First-principles data

DFT-LDA predicts that In2Al2PAs3 [R3m] has a unit cell dimension a of 4.088 angstrom and a lattice parameter c of 40.17 angstrom.

DFT-LDA predicts that substitutional In on the Sn site (In_Sn) in PtSnTe4 [P2/m] (1 of 4 replaced) has a density of states within about 0.4 eV of the Fermi energy of 0.383 states/eV per atom.